vacuum-separated HfO2 (112) slab containing 8 cation planes and constructed from the tetragonal structure (space group P42/nmc), orientation referred to a 3.6 Å × 3.6 Å × 5.2 Å cell, in-plane strain εxx = εyy = -1.5%, uncovered faces by r²SCAN on r²SCAN+rVV10 geometries (remark: not checked against measurements) → relative energy of the identically strained bulk counterpart (unstrained monoclinic P21/c bulk taken as zero) 167.3 meV per cation
freestanding Hf0.5Zr0.5O2 membrane with (110) faces and 8 cation layers, derived from the polar oIII polymorph (Pca2_1), polar axis: c, cation order: alternating Hf/Zr planes, biaxial strain: -3%, adsorbates: none by PBEsol on r²SCAN+rVV10 geometries (remark: not checked against measurements) → relative energy of the identically strained bulk counterpart (unstrained monoclinic P21/c bulk taken as zero) 132.8 meV per cation
free-standing ZrO2(111) (cubic P-43m parent phase, thickness of 5 cation layers), at -1.5% biaxial strain, bare, held to its symmetry by PBEsol on r²SCAN+rVV10 geometries (remark: not checked against measurements) → relative energy of the identically strained bulk counterpart (unstrained monoclinic P21/c bulk taken as zero) 107.3 meV per cation